Computed values

We ran r²SCAN on Sr2Ag5Zn5 (#47) and found that its average Bader volume of Sr is 19.2 Å3, its average Bader volume of Ag is 21.7 Å3 and its average Bader volume of Zn is 18.4 Å3.
When Sr3Au2Al7 (#166) is calculated with r²SCAN, the average Bader volume of Sr is 19.2 Å3, the average Bader volume of Au is 30.6 Å3 and the average Bader volume of Al is 20.3 Å3.